Calculated properties

compound & space group & method & remark & E$_{form}$ [eV atom⁻¹] \\
\hline
orthorhombic GdCoGe$_3$ & Cmmm, #65 & DFT (PBEsol) & - & -0.61 \\
trigonal SnPb$_2$STe$_2$ & P$\bar{3}$m1, #164 & mBEEF & doubtful: it includes the strain energy of another functional's geometry & -0.38 \\
NiVO4 & C2/m & DFT (r2SCAN) & - & -1.86 \\
orthorhombic MgIrCuZn & Pmmm, #47 & hybrid DFT (HSE06) & doubtful: it includes the strain energy of another functional's geometry & -0.28 \\
monoclinic Tl$_2$Ga$_2$S$_3$Te & Pm, #6 & hybrid DFT (HSE06) & doubtful: it includes the strain energy of another functional's geometry & -0.32 \\
tetragonal TaAlGe & I4mm, #107 & SCAN & - & -0.13 \\
cubic TaRuFeIn & F$\bar{4}$3m, #216 & PET-OMat-S (machine-learned potential) & - & -0.14 \\
HfSn2Se6 & C2/m & DFT (r2SCAN) & doubtful: it includes the strain energy of another functional's geometry & -0.76 \\